{"compound": "Ni₅AgCu₄Bi₂", "space_group": "Cm", "system": "at the lattice parameters of Ni₅AgCu₄Sn₂", "method": "SOGGA", "density of electronic states g(E) within roughly 0.4 eV on either side of the Fermi level [states/eV per atom]": 0.556}
{"compound": "Pt₃O₄", "space_group": "Pm3̄n", "method": "LAK", "density of electronic states g(E) within roughly 0.4 eV on either side of the Fermi level [states/eV per atom]": 0.613}
{"compound": "La₄Cu₄As₃P", "space_group": "Imm2", "system": "at 1.5 GPa", "method": "AM05", "density of electronic states g(E) within roughly 0.4 eV on either side of the Fermi level [states/eV per atom]": 0.616}
{"compound": "BiSb₃S₃", "space_group": "R3̄m", "system": "(0001) plane strained biaxially by -2%", "method": "HSE06+D3(BJ)", "density of electronic states g(E) within roughly 0.4 eV on either side of the Fermi level [states/eV per atom]": 0.070}
{"compound": "Ni₂AlIn", "space_group": "Pmma", "method": "DFT-PBEsol", "density of electronic states g(E) within roughly 0.4 eV on either side of the Fermi level [states/eV per atom]": 0.471}
{"compound": "Sr₃NbFe₂O₉", "space_group": "P3̄m1", "method": "PBEsol+SOC", "density of electronic states g(E) within roughly 0.4 eV on either side of the Fermi level [states/eV per atom]": 0.248, "highest spin moment of any atom [μ_B]": 2.781, "magnitude of the largest atomic orbital magnetic moment [μ_B]": 0.035}
{"compound": "NbRhPtPd", "space_group": "P4mm", "method": "r²SCAN+rVV10", "density of electronic states g(E) within roughly 0.4 eV on either side of the Fermi level [states/eV per atom]": 0.829}
{"compound": "Pb₂SnSi₃C₆", "space_group": "P1", "method": "PBEsol+D3(BJ)", "density of electronic states g(E) within roughly 0.4 eV on either side of the Fermi level [states/eV per atom]": 0.119}
{"compound": "C₄N₅S₃", "space_group": "P1̄", "system": "at 4 GPa", "method": "rVV10", "density of electronic states g(E) within roughly 0.4 eV on either side of the Fermi level [states/eV per atom]": 0.153}
{"compound": "Fe4Co3PtB4", "space_group": "Amm2", "method": "DFT-PBEsol", "density of electronic states g(E) within roughly 0.4 eV on either side of the Fermi level [states/eV per atom]": 0.881, "near-EF spin polarization [%]": -30.56, "highest spin moment of any atom [μ_B]": 1.902}
{"compound": "TiMo₂", "space_group": "P6₃/mmc", "system": "at the lattice parameters of TiCr₂", "method": "rMS-RPBEl", "density of electronic states g(E) within roughly 0.4 eV on either side of the Fermi level [states/eV per atom]": 0.680}
{"compound": "Li₉Mg₂CoO₃", "space_group": "P3̄m1", "method": "DFT-PBEsol", "density of electronic states g(E) within roughly 0.4 eV on either side of the Fermi level [states/eV per atom]": 0.526, "near-EF spin polarization [%]": -56.40, "highest spin moment of any atom [μ_B]": 1.441}
{"compound": "NbMo₁₅", "space_group": "Pm3̄m", "method": "DFT-PBEsol", "density of electronic states g(E) within roughly 0.4 eV on either side of the Fermi level [states/eV per atom]": 0.594, "isotropic shear modulus μ (Hill approximation) [GPa]": 121.7, "Young's modulus E in the Hill approximation [GPa]": 318.3, "elastic stiffness coefficient c11 [GPa]": 476.3, "elastic stiffness coefficient c12 [GPa]": 176.2, "elastic stiffness coefficient c44 [GPa]": 105.7}
{"compound": "Y₈C₂BiPb₃", "space_group": "Amm2", "system": "(001) plane strained biaxially by +0.8%", "method": "DFT-HSE06", "density of electronic states g(E) within roughly 0.4 eV on either side of the Fermi level [states/eV per atom]": 0.383}
{"compound": "Co2Pt3Pd2", "space_group": "C2/m", "system": "no spin", "method": "vdW-DF-C09", "density of electronic states g(E) within roughly 0.4 eV on either side of the Fermi level [states/eV per atom]": 1.954}
{"compound": "PuIn3", "space_group": "P4/mmm", "method": "DFT-PBEsol", "remark": "not the ground state", "density of electronic states g(E) within roughly 0.4 eV on either side of the Fermi level [states/eV per atom]": 2.017, "highest spin moment of any atom [μ_B]": 5.129}